Simulation summary

| compound | method | remark | result |
|---|---|---|---|
| Hf (10-10)/LiO (10-10) interface, fit 2 | r²SCAN+rVV10 | this method failed a lab check: work of separation | work of separation W_sep 5.53 J/m2 |
| Sn (100)/Cu2SiS3 (010) interface | r²SCAN+rVV10 | this method failed a lab check: work of separation | work of separation W_sep 0.697 J/m2 |
| Ag (111)/WSe2 (0001) interface | r²SCAN+rVV10 | this method failed a lab check: work of separation | work of separation W_sep 0.680 J/m2 |
| Fm-3m Ag(110) on Pnma CaMnO3(100) | r²SCAN+rVV10 | this method failed a lab check: work of separation | work of separation W_sep 1.46 J/m2 |
| Nb (110)/orthorhombic CaSnO3 (010) interface, fit 4 | r²SCAN+rVV10 | this method failed a lab check: work of separation | work of separation W_sep 3.86 J/m2 |
| X1 oxyorthosilicate-structured La2SiO5 (100)–Cr (110) interface | r²SCAN+rVV10 | this method failed a lab check: a work of adhesion's change between two substrates | work of separation W_sep 1.32 J/m2; adhesion energy Wad (capped at twice the metal's surface energy) 1.32 J/m2; Young–Dupré contact angle 125 ° |
| SrTl (100)/VN (100) interface | r²SCAN+rVV10 | - | work of separation W_sep 1.33 J/m2; minimum interfacial distance 2.54 Å; Φ(SrTl) − Φ(VN) -1.14 eV |
| P-4m2 Ga2AsP(100) [zincblende (110)] on Fm-3m PbS(100) | r²SCAN+rVV10 | - | work of separation W_sep 0.457 J/m2; minimum interfacial distance 2.35 Å; interfacial dipole shift 1.03 eV |
| FeCo (110)/Pb (110) interface | r²SCAN+rVV10 | - | work of separation W_sep 1.89 J/m2; minimum interfacial distance 2.71 Å; Φ(FeCo) − Φ(Pb) 1.14 eV |
| InGaP2 (100) [zincblende (110)]/Ag2SeO4 (011) interface | r²SCAN+rVV10 | - | work of separation W_sep 1.21 J/m2; minimum interfacial distance 2.20 Å; interfacial dipole shift -0.252 eV |
| ThCu2P2 (0001)/InP (111)B interface | r²SCAN+rVV10 | - | work of separation W_sep 1.29 J/m2; minimum interfacial distance 2.32 Å; interfacial dipole shift 0.335 eV |
| Pm-3m SrTiO3(100) on C2/m In2Si2O7(110) | r²SCAN+rVV10 | - | work of separation W_sep 1.37 J/m2; minimum interfacial distance 2.03 Å; interfacial dipole shift -0.306 eV |